[DFT-HSE06] CsK2Cu3As2 [R-3m]: calculated minimum direct band gap = 1.92 eV, calculated E_g (with SOC) = 1.80 eV
[DFT-r2SCAN] BaGeTeO6 [P-31c, #163]: Ba 5p orbital occupancy per atom = 5.9, barycentre of the filled part of the Ba 5p band referenced to the valence band edge E_v = -9.59 eV, Ge 4s orbital occupancy per atom = 0.6, barycentre of the filled part of the Ge 4s band referenced to the valence band edge E_v = -6.93 eV, Ge 4p orbital occupancy per atom = 0.9, barycentre of the filled part of the Ge 4p band referenced to the valence band edge E_v = -3.87 eV
[DFT-r2SCAN] ZnMg4La [P-62m, #189]: average volume per atom = 24 Å3/atom
[DFT-r2SCAN] Y2SnSi [P21/m] (remark: metallic, and in good metals electrons carry most of the heat): Pugh ratio (K/G) = 1.54, longitudinal sound velocity v_L = 5.20 km/s, v_t = 3.07 km/s, Debye sound velocity v_D = 3.40 km/s, θ_D = 348 K, theoretical minimum κ_L = 0.74 W/m-K